First-principles data

Compound & Theory & Remark & Result \\
\hline
non-crystalline Si$_{0.4}$Hf$_{0.35}$Zr$_{0.25}$O$_{0.858}$N$_{0.761}$ & r2SCAN with HSE06's shift & a learned potential made the glass & calculated Tauc band gap 3.50 eV; index of refraction (n) for 633 nm light 2.220 \\
non-crystalline Si$_{0.58}$La$_{0.18}$Zr$_{0.15}$Al$_{0.09}$O$_{1.093}$N$_{0.514}$ & r2SCAN+rVV10 & a learned potential made the glass & ρ 4.046 g/cm3; Young's modulus 109 GPa; mean cation coordination number 4.90; average bond distance 2.010 Å; formation energy -2.60 eV/atom \\
non-crystalline Ge$_{22}$Te$_{78}$ & hybrid DFT (HSE06) & a learned potential made the glass & calculated bandgap energy with band tails omitted 1.27 eV \\
non-crystalline 61.3In$_2$O$_3$–22.6SnO$_2$–16.1ZnO (mol%) & r2SCAN with HSE06's shift & a learned potential made the glass & index of refraction (n) for 633 nm light 2.125 \\